Computed values

[HSE06] Fe₆SiGe₂ (space group No. 189), (101̄0) slab, 22.3 Å thin film: net magnetic moment = 1.62 μB/atom